RuNbO4 (101) (I4_1md), Ru termination above O / DFT-r2SCAN / work function 4.2 eV
Magnéli phase V6O11 (103), a half layer of O termination above a half layer of O, 2 O and 2 O / DFT-r2SCAN / work function 5.0 eV
Ba3Zr2Se7 (I4/mmm), (101) surface, ending in half a plane of Ba over Se / r2SCAN+rVV10 / outward shift δz of outer Ba atoms with respect to mid-slab -0.63 Å
stannite-type Cu2MnSnSe4 (001), a half layer of Cu termination above 2 Se, pattern: 2 of 2 that end so / DFT-r2SCAN / half the trace of the surface stress tensor (tensile positive) 0.0 N/m
Tm2Te3 (Fddd), neutral Tm vacancy, Wyckoff site 16g, x = 0.12, y = 0.12, z = 0.38, thulium-rich environment / r2SCAN+rVV10 / formation energy before geometry optimization 6.47 eV
LaMgB3O7 (110) (Cmme), a half layer of BO termination above O / DFT-r2SCAN / calculated energy gap at the surface 3.82 eV
chalcopyrite CaGeN2, N vacancy / DD-RSH-CAM (remark: further charges may be stable; The perfect crystal gains by a distortion that a defect or a carrier set off in another calculation, so it is probably unstable at 0 K, and these numbers are for the undistorted form) / charge-state transition level (3+/+) referenced to the VBM 0.99 eV / charge-state transition level (3+/+) under the CBM 3.51 eV / charge-state transition level (+/0) referenced to the VBM 2.85 eV / charge-state transition level (+/0) under the CBM 1.66 eV / charge-state transition level (0/-) referenced to the VBM 2.93 eV / charge-state transition level (0/-) under the CBM 1.58 eV
monoclinic BaMo2TeO9 (100), O (out of 3 O) termination above 2 O (out of 3 O) and Mo2O, from the bulk band edges / DFT-HSE06 / E_vac − E_CBM 5.1 eV
Rb2PtCl6 (Fm-3m), Nd on Pt's site / r2SCAN+rVV10 with HSE06 band edges / unpaired electron count excluding 4f shells at charge +1 0.00 / unpaired electron count excluding 4f shells at charge 0 1 / unpaired electron count excluding 4f shells at charge -1 0.00
Ge3As2Se6 (R-3m), Se vacancy, site 6c at 0 0 0.19 / DD-RSH-CAM (remark: further charges may be stable) / charge-state transition level (2+/0) referenced to the VBM 0.12 eV / charge-state transition level (2+/0) under the CBM 0.36 eV
cuprite Cu2O, O-site Cl adjacent to Cu-site Na / DFT-r2SCAN / E_bind ((Cl_O-Na_Cu)• from Cl_O• + Na_Cu×, positive = bound) 0.48 eV
Ta6C3N (R3), neutral Ta vacancy, Wyck. 9b, frac. coords. 0.01 0.67 0.17, Ta-rich environment / DFT-r2SCAN / E_f 3.7 eV